DFT results

Within hybrid DFT (HSE06), Co<sub>2</sub>Si (space group P-62m) (remark: without LO-TO splitting) is found to have a highest-frequency Γ mode without LO–TO splitting of 521 1/cm.

Co<sub>2</sub>B (space group I4/mcm) (biaxial ε<sub>∥</sub> = +0.8%, (001) plane) was studied in DFT (PBEsol) (remark: without LO-TO splitting), where its highest-frequency Γ mode without LO–TO splitting equals 513 1/cm.

Within DFT (r2SCAN), ordered HgS<sub>0.8</sub>Se<sub>0.2</sub> (space group Imm2) (remark: without LO-TO splitting) is found to have a highest-frequency Γ mode without LO–TO splitting of 268 1/cm.

Sn<sub>5</sub>S<sub>2</sub>Se<sub>2</sub>Te (space group R3m) was studied in PET-OMat-S (machine-learned potential) (remark: without LO-TO splitting), where its highest-frequency Γ mode without LO–TO splitting equals 213 1/cm.

In5GaP4Sb2 (space group C222) (+1% uniaxial strain along [010], other dimensions held) was studied in MACE-MPA-0 (machine-learned potential) (remark: without LO-TO splitting), where its highest-frequency Γ mode without LO–TO splitting equals 302 1/cm.

Mg<sub>2</sub>Zn<sub>2</sub>Se<sub>3</sub>Te (space group Cm) was studied in PET-OMAD-S (machine-learned potential) (remark: without LO-TO splitting), where its highest-frequency Γ mode without LO–TO splitting equals 297 1/cm.

Within HISS+SOC, Ca<sub>6</sub>ZrSe<sub>2</sub>S<sub>6</sub> (space group Fm-3m) (remark: without LO-TO splitting) is found to have a highest-frequency Γ mode without LO–TO splitting of 313 1/cm.

Within hybrid DFT (HSE06), Nb<sub>2</sub>AgC (space group P6<sub>3</sub>/mmc) (remark: without LO-TO splitting) is found to have a highest-frequency Γ mode without LO–TO splitting of 673 1/cm.

Sc<sub>2</sub>Zr<sub>2</sub>Ag (space group I4/mmm) was studied in DFT (r2SCAN) (remark: without LO-TO splitting), where its highest-frequency Γ mode without LO–TO splitting equals 182 1/cm.

Ba<sub>4</sub>SiGeO<sub>8</sub> (space group Pmn2<sub>1</sub>) (at 4 GPa) was studied in PET-OMat-S (machine-learned potential) (remark: without LO-TO splitting), where its highest-frequency Γ mode without LO–TO splitting equals 893 1/cm.

Within PET-OMat-S (machine-learned potential), Hf<sub>3</sub>ZrCN<sub>3</sub> (space group Pm-3m) (biaxial ε<sub>∥</sub> = -0.8%, (110) plane) (remark: without LO-TO splitting) is found to have a highest-frequency Γ mode without LO–TO splitting of 582 1/cm.

Ti<sub>2</sub>Rh (space group I4/mmm) (biaxial ε<sub>∥</sub> = -1.2%, (001) plane) was studied in PET-OMAD-S (machine-learned potential) (remark: without LO-TO splitting), where its highest-frequency Γ mode without LO–TO splitting equals 335 1/cm.